{"compound": "D022 Al3Ti(112) with a flat, clean surface", "system": "110 Å² surface cell", "method": "PBEsol + Boltzmann transport", "remark": "the same calculation in r2SCAN missed its lab check on pure metals", "diffuseness 1 - p of electron scattering (share of drift momentum lost, 0 if specular)": 0.713, "added resistivity times thickness per surface of a thick film (averaged over current directions) [μΩ cm nm]": 17.99, "added resistivity times thickness per surface of a thick film (current along [11-1]) [μΩ cm nm]": 18.66, "added resistivity times thickness per surface of a thick film (current along [1-10]) [μΩ cm nm]": 17.36, "diffuseness 1 - p of electron scattering (share of drift momentum lost, 0 if specular) (before relaxation)": 0.699, "added resistivity times thickness per surface of a thick film (if it were fully diffuse) [μΩ cm nm]": 25.22}